Calculated properties

| Compound | Space group | Method | Remark | Result |
|---|---|---|---|---|
| Au₅Si₂Bi₂ | P1̄, triclinic | r2SCAN meta-GGA | - | density 12.4 g/cm³ |
| Nd₄MnOSe₆ | P6₃mc, hexagonal | r2SCAN shifted to the HSE06 gap | 4f levels left out | onset of direct absorption at 1 per μm 2.82 eV; computed onset above band gap 0.06 eV; onset of direct absorption at 10 per μm 3.44 eV; direct absorption at 589 nm 0.00 per μm; efficiency of an ideal solar cell 0.5 μm thick by direct absorption 6.5 % |
| LaPdPtIn | P3̄m1, trigonal | r2SCAN meta-GGA | - | field gradient Vzz (La) -7.76 ×10²¹ V/m²; field gradient's asymmetry (La) 0.00; quadrupole coupling size (La) 38.6 MHz; highest NQR line (La) 8.28 MHz; field gradient Vzz (Pd) 3.67 ×10²¹ V/m²; field gradient's asymmetry (Pd) 0.00 |
| Sc₂Co₃Cu | R3̄m, rhombohedral | r2SCAN meta-GGA | - | interband ε2 (0.5 eV) 41; interband ε2 (0.75 eV) 39; interband ε2 (1 eV) 49; interband ε2 (1.25 eV) 37; interband ε2 (1.5 eV) 31; interband ε2 (2 eV) 22 |
| Y₂Ag₃BiS₆ | C2/m, monoclinic | r2SCAN shifted to the HSE06 gap+SOC | - | computed onset above band gap 0.42 eV; onset of direct absorption at 10 per μm 2.19 eV; direct absorption at 589 nm 5.1 per μm; efficiency of an ideal solar cell 0.5 μm thick by direct absorption 17.1 % |
| GdFe₂Si₂ | I4/mmm, tetragonal | r2SCAN meta-GGA | - | plasma frequency 4.00 eV; rms Fermi velocity 6.02 ×10⁵ m/s; resistivity times mean free path 20.7 ×10⁻¹⁶ Ω m²; lowest plasma frequency 3.51 eV; highest plasma frequency 4.84 eV; resistivity times mean free path along best axis 16.0 ×10⁻¹⁶ Ω m² |
| TaIrCuGa | F4̄3m, cubic | r2SCAN meta-GGA | - | energy above hull 78 meV/atom; cohesive energy 5.84 eV/atom; density 14.43 g/cm³; formation energy with spin-orbit coupling -0.383 eV/atom |
| SrCoN₃ | Cmcm, orthorhombic | r2SCAN meta-GGA | - | plasma frequency 1.87 eV; rms Fermi velocity 3.29 ×10⁵ m/s; resistivity times mean free path 50.9 ×10⁻¹⁶ Ω m²; lowest plasma frequency 0.42 eV; highest plasma frequency 2.49 eV; resistivity times mean free path along best axis 31.8 ×10⁻¹⁶ Ω m² |
| Y₂RuZn₁₆ | R3m, rhombohedral | r2SCAN meta-GGA | - | unscreened plasma energy of free electrons 3.13 eV; least unscreened plasma energy over polarisations 2.92 eV; lowest plasmon 13.53 eV; plasmonic quality −ε1/ε2 at 633 nm 0.32; sunlight absorbed by an opaque piece 35 %; daylight through a 10 nm film 21 % |
| Y₂Pd₉Sb | P4/mmm, tetragonal | r2SCAN meta-GGA | - | colour CIELAB (L*) 77; colour CIELAB (a*) -1; colour CIELAB (b*) -1; colour CIELAB (C*) 1 |
| Li4PtGaO6 | C2 | r2SCAN meta-GGA | - | formation energy -1.7 eV/atom |
| LaSc2Ag2Sn2 | R-3m | r2SCAN meta-GGA | - | formation energy -0.6 eV/atom |
| KCaNb₂O₆F | Imma, orthorhombic | r2SCAN shifted to the HSE06 gap | - | refractive index at 589 nm (along a) 2.13; refractive index at 589 nm (along b) 2.18; refractive index at 589 nm (along c) 2.15 |
| Rb₂Cu(O₂)Cl₄ | I4/mmm, tetragonal | r2SCAN+rVV10 shifted to the HSE06 gap | - | onset of direct absorption at 1 per μm 3.91 eV; computed onset above band gap 1.02 eV; onset of direct absorption at 10 per μm 4.27 eV; direct absorption at 589 nm 0.00 per μm; efficiency of an ideal solar cell 0.5 μm thick by direct absorption 0.1 % |
| C₈H₄KNO₂ | P2₁/c, monoclinic | r2SCAN+rVV10 | - | bulk over shear modulus 2.15; longitudinal sound speed 3.80 km/s; transverse sound speed 2.04 km/s; mean sound speed 2.27 km/s; Debye temperature 303 K; minimum lattice thermal conductivity 0.88 W/(m K) |
| Sc₄Mg₅Ni₂ | P2/m, monoclinic | r2SCAN meta-GGA | - | states at the Fermi level 0.68 per eV per atom |